Crystal & Symmetry & Case & Functional & Mean distance from N to 3 Zn neighbours (for the defect's N, 64-site cell, one k-point) [Å] \\
\hline
zinc-blende ZnSe & F-43m & N on Se's site next to a vacancy of Zn, charge -2, C3v symmetry & HSE06 at r²SCAN's lattice & 1.965 \\